First-principles data

HSE06 run on Cu4K2Na2SeTe3 [Cm, no. 8] finished: ΔE_f = -0.73 eV atom⁻¹
r²SCAN+rVV10 run on Ge4Ni2TiZr [P4mm, no. 99], pressurized to 5 GPa finished: volume per atom = 14.7 Å^3/atom
GGA-PBEsol run on Co2CuSi2 [P4/mbm, no. 127] finished: volume per atom = 11.0 Å^3/atom
vdW-DF-cx run on LaAuZnGa2 [I-4m2] finished: volume per atom = 20.0 Å^3/atom
MACE-MPA-0 (machine-learned potential) run on AlGa2InS4Se2 [P1, no. 1], +1.6% [010] uniaxial strain finished: volume per atom = 25.4 Å^3/atom
OFR2 run on AlCu2Ni2 [I4/mmm, no. 139], (001)-plane biaxial strain: +2% finished: DOS near E_F (about ±0.2 eV) = 0.476 states/eV per atom
AM05 run on LaNiZn4 [P-6m2] finished: DOS near E_F (about ±0.2 eV) = 0.590 states/eV per atom
r²SCAN run on La3N3Zn [P4/mmm, no. 123] finished: DOS near E_F (about ±0.2 eV) = 0.381 states/eV per atom
r²SCAN+SOC run on Al2MoPt [P4/mmm, no. 123], in the unit cell of MoCuAl2 finished: DOS near E_F (about ±0.2 eV) = 0.648 states/eV per atom
r²SCAN run on MgO4Sc2 [Fd-3m, no. 227] finished: ΔE_f = -3.57 eV atom⁻¹
LDA run on Hf6Se3Te [Amm2, no. 38] finished: DOS near E_F (about ±0.2 eV) = 0.342 states/eV per atom
HSE06 run on AlAs2Ga5Sb4 [P3m1, no. 156] finished: θ_D^el = 283.1 K
HSE06 run on HgMgS2 [I-42d, no. 122] finished: calculated minimum direct band gap = 2.286 eV, orientationally averaged effective hole mass (harmonic average) = 0.609 m₀
GGA-PBEsol run on Cu5Si (pentacopper silicide) [R32, no. 155], in the unit cell of Cu5Ge finished: lowest Γ-point phonon frequency excluding acoustic modes (imaginary reported as negative) = 97.52 cm^-1
GGA-PBEsol run on Ca4F4SeTe [Cmmm, no. 65] (remark: doubtful: it relaxed to a cell whose proportions differ from the given one's by over 8%) finished: ΔE_f = -3.06 eV atom⁻¹
TM run on CdMgSe2 [P4/mmm] finished: DOS near E_F (about ±0.2 eV) = 0.097 states/eV per atom